Calculations on an O atom (bonded to 3 In and 1 Zn; 3.89 Å from the defect) at an O vacancy (charge +2; the missing O was bonded to 1 In, 1 Ga and 1 Zn; nearest metals In at 2.6 Å, Zn at 2.9 Å and Zn at 3.4 Å) in underdense amorphous InGaZnO4 of density 5.24 g/cm³ with HSE06 on r2SCAN geometries (remark: such values missed their lab check; a learned potential made the glass; includes a lasting rearrangement of the glass) yield a ¹⁷O quadrupolar coupling constant C_Q of 4.58 MHz.